Calculated properties

Li3Na3Cl4I2 [P2/m] was studied in PET-MAD-S 1.6+D3(BJ) (machine-learned potential) (remark: without LO-TO splitting), where its top optical phonon equals 299 cm⁻¹.

InGaS2 [R3m] was studied in PBE+D3(BJ) (remark: without LO-TO splitting), where its top optical phonon equals 323 cm⁻¹.